First-principles data

formula	case	functional	remark	Bader atomic charge q(Al) in the electronic ground state [e]	Al Bader charge (core-hole state, incl. hole charge) [e]
Al₂O₃(0001) (α phase, clean surface)	surface Al atom (bonded to 3 O and H; 0.4 Å above the adsorbate-free surface's top heavy atom) beside intact adsorbed SiH2I2, surface coverage 0.73 nm⁻²	r2SCAN on r2SCAN+rVV10 geometries	at best metastable, as a reacted form is lower	2.44	2.79